Crystal  Symmetry  System  Functional  Density of states N(E) averaged over approximately EF ± 0.2 eV [states/eV per atom]
tetragonal BaCuGa3  I4mm  -  r²SCAN  0.389
AuCu2Zn  -  film, in (110) orientation,, t_film ≈ 9 Å, surface ∥ parent {101}_tet, Cd replacing the outermost Au  PBEsol  0.318